Computed values

MnCo2Tl3 intermetallic (space group #123)
functional: SevenNet-0 (machine-learned potential)
Voigt–Reuss–Hill shear modulus: 11.89 GPa
Young's modulus E in the Hill approximation: 33.88 GPa
single-crystal elastic constant C11: 86.88 GPa
single-crystal elastic constant C12: 64.44 GPa
single-crystal elastic constant C13: 67.94 GPa
single-crystal elastic constant C33: 111.3 GPa

TiNBr (space group #166)
functional: LDA
Voigt–Reuss–Hill shear modulus: 26.39 GPa
Young's modulus E in the Hill approximation: 68.89 GPa
single-crystal elastic constant C11: 187.4 GPa
single-crystal elastic constant C12: 78.45 GPa
single-crystal elastic constant C13: 19.15 GPa

V2Ta5 (space group I4/mmm)
functional: MACE-MPA-0 (machine-learned potential)
Voigt–Reuss–Hill shear modulus: 19.93 GPa
Young's modulus E in the Hill approximation: 57.82 GPa
single-crystal elastic constant C11: 257.0 GPa
single-crystal elastic constant C12: 176.1 GPa
single-crystal elastic constant C13: 154.2 GPa
single-crystal elastic constant C33: 261.8 GPa

Ga5P3Se3 (space group #25)
functional: PET-MAD-S 1.6 (machine-learned potential)
Voigt–Reuss–Hill shear modulus: 34.76 GPa
Young's modulus E in the Hill approximation: 86.15 GPa
VRH Poisson's ratio: 0.239
speed of sound (longitudinal, polycrystalline): 4.705 km s⁻¹
polycrystalline transverse sound velocity: 2.755 km s⁻¹
Debye temperature from elastic constants: 322.8 K